First-principles data

optPBE-vdW gives CuHg2GaTe3S (space group #8) an energy of mixing from CuHg2GaTe4 and CuHg2GaS4 in the I-42m structure of 15.54 meV/atom.

DFT-LDA gives CuHg2GaTe2S2 (space group #5) (remark: doubtful: it includes the strain energy of another functional's geometry) an energy of mixing from CuHg2GaTe4 and CuHg2GaS4 in the I-42m structure of 19.54 meV/atom.